Calculations on Mo_{Hf} in Hf2S (P63/mmc, No. 194) (1 in 16) with HSE06 (remark: doubtful: it includes the strain energy of another functional's geometry) yield a substitution energy E_sub of 2.29 eV.

With r2SCAN, we obtain for Si substituting for Sn in Ruddlesden-Popper Ba2SnO4 (I4/mmm) (1 in 5) a substitution energy E_sub of -1.92 eV.

With r2SCAN, we obtain for Fe_{Ru} in RuI3 (P63/mcm, No. 193) (1 in 6) (remark: doubtful: the cells may be in different spin or electronic states, so their differences needn't come from the stated change) a mean density of states in a window of roughly ±0.4 eV centred on EF of 0.636 states/eV per atom.

With PBEsol, we obtain for the (0001) facet of BaMg3 (P63/mmc, No. 194) (8.1 Å film) a surface energy σ of 0.52 J m-2.

Calculations on the (001) surface of Ti6TaCo5 (Immm) (12.6 Å film) with r2SCAN (remark: doubtful) yield an E_vac − EF of 4.13 eV.

Calculations on BiSbSSeTe (C2/m) with rev-vdW-DF2 yield a ΔHf of -0.32 eV atom⁻¹.

Calculations on TaMoN (R3m, No. 160) with rev-vdW-DF2 yield a mean density of states in a window of roughly ±0.2 eV centred on EF of 0.607 states/eV per atom and an average electron speed at the Fermi level of 3.704 10⁵ m/s.

With HSE06, we obtain for Ru5Ni2Al7 (P4/mmm) a ΔHf of -0.84 eV atom⁻¹.

Calculations on a 2D form of NiSe (P-3m1, No. 164) (4 layers) with rVV10 yield an E_vac − EF of 4.82 eV.

Calculations on a 2D form of SnO2 (P-3m1, No. 164) (1 layer) with r²SCAN+D3(BJ) yield an avg. NN distance rNN of 2.095 Å, a geometric thickness (center to center of the outermost atoms) of 1.992 Å and a lattice parameter along the a axis of 3.192 Å.

Calculations on Ta5VSi2 (P-4m2) with PBEsol yield a transverse sound velocity vt of the polycrystalline aggregate of 2.470 km/s and a Debye temperature from elastic constants of 328.9 K.

With DSH, we obtain for CsRbPtC2 (P3m1, No. 156) a calculated largest Eg near the Fermi energy of 2.731 eV and a calculated HOMO-LUMO gap of 2.731 eV.

Calculations on a 2D form of AgBrCl (Cm, No. 8) (1 layer) with HSE06+D3(BJ) yield a mean density of states in a window of roughly ±0.2 eV centred on EF of 0.817 states/eV per atom.

Calculations on Ag_{Zn} in HgZnSe2 (I-42d, No. 122) (1 in 8) with HSE06 (remark: doubtful: it includes the strain energy of another functional's geometry) yield a substitution energy E_sub of 2.26 eV.

With HSE06, we obtain for a neutral La vacancy (site 5 of 5) in La14InSn (P4/mmm) (32-atom cell, from the pure elements) (remark: doubtful: it includes the strain energy of another functional's geometry) a defect formation enthalpy ΔHf of 1.17 eV.

Calculations on Sb3Se4 (R-3m, No. 166) with rVV10 yield a V/N of 28.4 Å³/atom.